Calculated properties

According to rVV10, an isolated sheet of orthorhombic VSnS₄ [Pmn2₁, No. 31] (1-layer slab) has a mean density of states in a window of roughly ±0.2 eV centred on EF of 0.375 states/eV per atom, a spin polarization around the Fermi energy of 67.03 % and a largest atomic spin magnetic moment of 0.729 μB. At the LDA level, the point defect Cl(Te) (site 4 of 4) in rhombohedral Ge₄Sb₂Te₇ [R-3m, No. 166] (sublattice concentration 1/28) (remark: doubtful) shows a substitution energy E_sub of -0.45 eV. At the r2SCAN+D3(BJ) level, the point defect Sc(Ca) in orthorhombic Ca₂SnO₄ [Pbam, No. 55] (sublattice concentration 1/8) shows a substitution energy E_sub of 0.53 eV. At the HSE06 level, monoclinic Zn₂Ge₂P₃Sb [C2, No. 5] shows a theoretical band gap of 1.43 eV. At the PET-OMat-S (machine-learned potential) level, the (110) surface plane of tetragonal RhCu₅ [P4/mmm, No. 123] (slab thickness = 5.5 Å) shows a surface energy γ of 1.71 J/m². According to PBEsol, monoclinic TaNb₂MoAs₈ [Pm, No. 6] has a mean density of states in a window of roughly ±0.4 eV centred on EF of 0.340 states/eV per atom and an E_mix (ref. TaNbAs₄ and NbMoAs₄, both P2/m) of 7.217 meV per atom. According to HISS, the (010) surface plane of monoclinic Pb₆Se₅ [C2/m, No. 12] (slab thickness = 12.6 Å) (remark: doubtful: this k-mesh is coarse for a metal) has an E_vac − E_CBM of 4.05 eV. As measured, TiB (Pnma) has a band gap of 0 eV (a metal, no gap). At the r2SCAN level, B27-TiB shows a theoretical band gap of 0.00 eV. At the rVV10 level, an isolated sheet of monoclinic HfSn₃S₅Se₃ [Pm, No. 6] (thickness of 2 layers) (remark: doubtful: the gap is so narrow that the bands may be inverted) shows an effective mass of electrons of 0.35 m₀. At the PET-MAD-S 1.6 (machine-learned potential) level, cubic ScAu₂Zn [Fm-3m, No. 225] shows a volume of 17.3 Å^3/atom. At the r2SCAN level, the point defect Mn(Ag) in rhombohedral Na₂AgSbCl₆ [R3, No. 146] (sublattice concentration 1/4) shows a total magnetization of the cell of 4 μB and a largest atomic spin magnetic moment of 4.421 μB. At the r2SCAN+D3(BJ) level, the (010) surface plane of orthorhombic Ca₄AgCuN₂ [Amm2, No. 38] (slab thickness = 8.8 Å) shows a work function Φ of 2.98 eV. Experimentally, bulk W (β, Pm-3n) has a band gap of 0 eV (a metal, no gap). At the HSE06 level, the (110) surface plane of β-W (slab thickness = 15.1 Å) shows a theoretical band gap of 0.00 eV. At the LDA level, an isolated sheet of orthorhombic AgPbI₃ [Cmc2₁, No. 36] (1-layer slab) shows an ionization potential of 6.33 eV. At the PET-OMAD-S (machine-learned potential) level, the (110) surface plane of tetragonal Ti₂TaIr [P4/mmm, No. 123] (slab thickness = 4.4 Å) shows a surface energy γ of 2.01 J/m². At the r2SCAN level, hexagonal VMo₃N₄ [P-6m2, No. 187] shows a theoretical band gap of 0.00 eV. According to PET-OMat-S+D3(BJ) (machine-learned potential), hexagonal KYO₂ [P6₃/mmc, No. 194] has a volume of 15.9 Å^3/atom. According to r2SCAN+rVV10, monoclinic Hf₂CoSn [P2₁/m, No. 11] has a mean density of states in a window of roughly ±0.4 eV centred on EF of 0.696 states/eV per atom. According to r2SCAN, Ga4Al6P2Sb3As5 [C2] has a volume of 24.1 Å^3/atom. At the LDA level, the (11-20) surface plane of trigonal CsLiTeCl₆ [P312, No. 149] (slab thickness = 9.9 Å) shows an E_vac − E_CBM of 5.22 eV. According to PBEsol, a neutral P vacancy (site 1 of 4) in In6NP4As [P3m1] (36-atom cell) has a theoretical HOMO-LUMO gap of 0.000 eV. At the OFR2 level, the point defect Ca(Mg) in cubic MgIr₂In [Fm-3m, No. 225] (sublattice concentration 1/8) shows a mean density of states in a window of roughly ±0.4 eV centred on EF of 0.373 states/eV per atom. At the v2-sregTM level, monoclinic Ga₃Al₅N₇As [Cm, No. 8] shows a mean density of states in a window of roughly ±0.4 eV centred on EF of 0.029 states/eV per atom. At the PBEsol level, tetragonal Co₂HfSi₂ [I4/mmm, No. 139] shows a mean density of states in a window of roughly ±0.4 eV centred on EF of 0.547 states/eV per atom.